Computed values

Crystal & Symmetry & System & Method & Remark & Result \\
\hline
Al substituting for In near the a-Al$_{2}$O$_{3}$/a-In$_{3}$GaZn$_{2}$O$_{8}$ interface & - & 5-coordinated site (all O) in amorphous In$_{3}$GaZn$_{2}$O$_{8}$, 2.3 Å away from interface 1 & DFT-HSE06 & one site in one model & net spin moment, q = +2 0.00 Bohr magnetons; shortest bond distance from the Al atom, to a neighbouring O, charge state +2 1.705 angstrom; intrinsic atomic orbital (IAO) partial charge of Al in charge state +2 1.26 e \\
Si2N2O & Cmc21 & N on O's site, net spin 1 μB at charge 0 and 0 μB at charge -1 & DFT-r2SCAN & this method missed its lab check & charge-state transition level (0/-) referenced to the VBM 1.49 eV; charge-state transition level (0/-) under the CBM 4.14 eV \\
Ti(CH3) adsorbed on Si/Ti-terminated Ti5Si3(0001) & - & - & rev-vdW-DF2 & this method missed its lab check; the program warned about an electronic state & E$_{f}$ [reference phases: Ti(s), CH$_{4}$(g), H$_{2}$(g)] -0.20 eV \\
gas-phase reaction Ga(C$_{2}$H$_{5}$)$_{2}$(CH$_{3}$O) + CH$_{3}$OH → Ga(C$_{2}$H$_{5}$)(CH$_{3}$O)$_{2}$ + C$_{2}$H$_{6}$ & - & - & ωB97M-V//ωB97X-D3(BJ) & - & Δ$_{r}$H(298 K) -77.4 kJ mol⁻¹; Gibbs free energy change for the reaction at 100 °C and 1 bar -72.9 kJ mol⁻¹; Gibbs free energy change for the reaction at 200 °C and 1 bar -71.4 kJ mol⁻¹; Gibbs free energy change for the reaction at 300 °C and 1 bar -69.7 kJ mol⁻¹; Gibbs free energy change for the reaction at 400 °C and 1 bar -68.0 kJ mol⁻¹ \\
amorphous InGaZnO4 of low density (5.53 g/cm³) & - & Ga atom (bonded to 5 O; 2.89 Å from the defect) at interstitial H (charge +1; as a hydroxyl; nearest metals In at 2.5 Å, In at 2.6 Å, Ga at 2.9 Å, In at 3.2 Å and In at 3.5 Å) & HSE06 on r²SCAN geometries & such values missed their lab check; a learned potential made the glass & ⁷¹Ga quadrupolar coupling constant C_Q 5.9 MHz \\
rhodium interstitial in amorphous Zn$_{2}$SiO$_{4}$ & - & charge state +3, ground-state site in each structural model, averaged over models & DFT-r2SCAN & this method missed its lab check; a learned potential made the glass & minimum interatomic distance to Rh 2.02 angstrom \\
AlAs & F-43m & under a constant hydrostatic tension of 2 GPa, in tension along [111], other stresses relaxed, stress and strain counted from the hydrostatic state & DFT-r2SCAN & - & interatomic distance of the most elongated Al-As neighbor pair at 0% strain in tension 2.480 angstrom; interatomic distance of the most elongated Al-As neighbor pair at 1% strain in tension 2.496 angstrom; interatomic distance of the most elongated Al-As neighbor pair at 2.5% strain in tension 2.520 angstrom; interatomic distance of the most elongated Al-As neighbor pair at 5% strain in tension 2.566 angstrom; interatomic distance of the most elongated Al-As neighbor pair at 7.5% strain in tension 2.620 angstrom; interatomic distance of the most elongated Al-As neighbor pair at 10% strain in tension 2.682 angstrom \\
α-cristobalite SiO2(101) with 4.9 single silanols per nm² & - & Se atom (in C3H9ClSbSeSi; bonded to Si and Sb; accepting an H bond from O) of the adsorbed product of the step O-SbCl2* + Se(SiMe3)2 → O-SbCl(Se(SiMe3))* + SiMe3Cl (earlier: SbCl3 binds at O-H and loses Cl as HCl), coverage 0.61 per nm² & HSE06 ΔSCF on r²SCAN+rVV10 geometries & not checked against measurements; the product may have lower forms; less sure, as electrons probably drifted into a level that the hole pulls down & core-level Se 3d5/2 binding-energy shift (relative to Se bonded to 2 Si in gaseous Se(SiMe3)2) 0.04 eV \\